The (010) surface of InAlN2 (Pna21) (13.3 Å film) was studied in r²SCAN, where its electron affinity equals 4.03 eV.
the wurtzite GaAs(10-10) surface (P6_3mc, hexagonal) (film thickness 13.9 Å) was studied in GGA-PBEsol, where its ionization energy equals 4.90 eV. As measured, GaAs (phase not stated) has an ionisation energy of 5.47 eV (photothreshold).